DFT results

Rh<sub>4</sub>Ru<sub>3</sub> (I4/mmm, #139); r²SCAN; density: 12.44 g/cm³; energy above competing phases: 29 meV/atom; cohesive energy: 5.79 eV/atom; states at Fermi level: 1.10 per eV per atom
ZnSO<sub>4</sub> (Pnma, #62); r²SCAN; density: 3.92 g/cm³; energy above competing phases: -50 meV/atom; cohesive energy: 4.16 eV/atom; vs experiment: density = 3.8 g/cm³, cohesive energy = 2389 kJ/mol (enthalpy of atomisation at 298.15 K)
L10 CuNi; r²SCAN; density: 9.32 g/cm³; energy above competing phases: 80 meV/atom; cohesive energy: 4.19 eV/atom; states at Fermi level: 0.92 per eV per atom
double perovskite CoCa<sub>2</sub>TeO<sub>6</sub>; r²SCAN+U; density: 5.11 g/cm³; energy above competing phases: -16 meV/atom
IrYO<sub>5</sub> (C2/c, #15); r²SCAN; density: 6.18 g/cm³; energy above competing phases: 135 meV/atom; cohesive energy: 5.32 eV/atom; states at Fermi level: 0.43 per eV per atom
Y<sub>2</sub>C electride (R-3m, #166); optB86b-vdW; density: 4.67 g/cm³
Mg2Hg7 (P-3m1); r²SCAN; density: 11.44 g/cm³; energy above competing phases: 36 meV/atom; cohesive energy: 0.80 eV/atom; states at Fermi level: 0.37 per eV per atom
γ-AlTi (P4/mmm, #123); revTPSS; density: 3.91 g/cm³; states at Fermi level: 0.86 per eV per atom; vs experiment: AlTi (L1_0, P4/mmm): density = 3.89 g/cm³
HfTiN (Imma); r²SCAN; density: 9.44 g/cm³; energy above competing phases: 18 meV/atom; cohesive energy: 6.67 eV/atom; states at Fermi level: 0.49 per eV per atom
Ru<sub>36</sub>C (P-3m1, #164), spin-paired calculation; r²SCAN; density: 12.28 g/cm³; cohesive energy: 6.28 eV/atom; states at Fermi level: 0.792 per eV per atom
InSrI<sub>3</sub> (Cmcm, #63); r²SCAN+rVV10; density: 4.60 g/cm³; energy above competing phases: 22 meV/atom; cohesive energy: 3.12 eV/atom
Mn<sub>6</sub>Si<sub>2</sub>B (P-62m, #189); r²SCAN; density: 6.12 g/cm³; energy above competing phases: 38 meV/atom; cohesive energy: 4.19 eV/atom; states at Fermi level: 0.44 per eV per atom